formula & symmetry & theory & remark & result \\
\hline
In2Ga3PAs4 & R3m & HSEsol & - & calculated bandgap energy 0.85 eV \\
trigonal As1 B6 P2 Sb3 & P3m1 & HSE06 & doubtful: it includes the strain energy of another functional's geometry & formation enthalpy 0.10 eV/atom \\